DFT-r2SCAN run on CaMgCd2O4 [Cmmm] finished: formation energy = -2.1 eV per atom
optB88-vdW run on Ag5AuZn4 [C2] (remark: doubtful: it includes the strain energy of another functional's geometry) finished: formation energy = 0.0 eV per atom
DFT-r2SCAN run on CdBe3S2Te2 [Pm] finished: formation energy = -0.7 eV per atom
DFT-PBEsol run on ZrAlC2 [P4/mmm] finished: formation energy = 0.0 eV per atom